First-principles data

hexagonal GaN, Cd_Ga-Cd_Ga, charge +1, spin 3/2, about C1 symmetry, nucleus: Cd with 4 N at 2.12 to 2.23 Å, part of the defect, 2.17 Å from the atom with the most spin / DD-PBE0 on HSE06 geometries (remark: the isotropic part lacks core polarization) / Fermi contact coupling constant of ¹¹¹Cd 221 MHz / axial hyperfine parameter b of ¹¹¹Cd (defined by A∥ = a + 2b) 10.3 MHz